Simulation summary

At the r²SCAN+rVV10 level, rutile IrO2 (110) grown on stannite Cu2CdSnTe4 (001) shows a minimum interfacial distance of 1.94 Å and an interfacial dipole energy of 1.26 eV.
At the r²SCAN+rVV10 level, bcc K (100) grown on rhombohedral MgCN2 (01-12) shows a minimum interfacial distance of 2.89 Å and an interfacial dipole energy of 0.217 eV.